cubic BaF2 (Fm-3m): calculated and measured properties

### Lattice thermal conductivity at 300 K
| source | value | notes |
|---|---|---|
| GGA-PBEsol | 6.682 W/(m K) | calculated |
| PET-OMat-S+D3(BJ) (machine-learned potential) | 6.92 W/(m K) | calculated |
| PET-OMAD-S (machine-learned potential) | 5.498 W/(m K) | calculated |
| PET-OMat-S (machine-learned potential) | 5.163 W/(m K) | calculated |
| PET-OMAD-S+D3(BJ) (machine-learned potential) | 7.139 W/(m K) | calculated |
| Boltzmann equation in the hybrid HSE06, by the Boltzmann equation in HSE06 | 5.27 W/(m K) | calculated |
| PET-MAD-S 1.6+D3(BJ) (machine-learned potential) | 9.347 W/(m K) | calculated |
| r²SCAN | 8.163 W/(m K) | calculated |
| Boltzmann equation in r2SCAN | 7.97 W/(m K) | calculated |
| PET-MAD-S 1.6 (machine-learned potential) | 8.308 W/(m K) | calculated |
| measured | 11.7 W/(m K) | thermal conductivity, cubic, 286 K |

### Young's modulus
| source | value | notes |
|---|---|---|
| r2SCANh | 68.4 GPa | calculated |
| r2SCAN+rVV10 | 68 GPa | calculated |
| WC | 68.6 GPa | calculated |
| PBE0 | 67.4 GPa | calculated |
| GGA-PBEsol | 68.36 GPa | calculated |
| B3LYP | 65.3 GPa | calculated |
| optB86b-vdW | 64.4 GPa | calculated |
| GGA-PBE | 62.18 GPa | calculated |
| BEEF-vdW | 59.2 GPa | calculated |
| PET-OMAD-S (machine-learned potential) | 59.56 GPa | calculated |
| LDA | 72.17 GPa | calculated |
| HSE06 | 67 GPa | calculated |
| HISS | 70.56 GPa | calculated |
| r²SCAN | 67 GPa | calculated |
| measured | 65.6 GPa | 295 K, Hill average of single-crystal elastic constants |
| measured | 65 GPa | cubic, 293 K, polycrystal average from single-crystal data |

### Cohesive energy
| source | value | notes |
|---|---|---|
| diffusion Monte Carlo on cohesion (with LDA's fixed nodes) | 5.4 eV/atom | calculated |
| AFQMC on cohesion (with the RPA's size correction) | 5.359 eV/atom | calculated |
| r2SCAN+rVV10 | 5.56 eV/atom | calculated |
| diffusion Monte Carlo, on the r2SCAN structure | 5.37 eV/atom | calculated |
| GGA-PBE | 5.29 eV/atom | calculated |
| r²SCAN | 5.45 eV/atom | calculated |
| RPA, on the r2SCAN structure | 5.21 eV/atom | calculated |
| AFQMC, on the r2SCAN structure | 5.36 eV/atom | calculated |
| the RPA on formation and cohesion (on r2SCAN's orbitals) | 5.21 eV/atom | calculated |
| measured | 5.297 eV per atom | - |
| measured | 366.7 kcal/mol, or 5.301 eV per atom | - |
| measured | 5.31 eV per atom | heats of formation |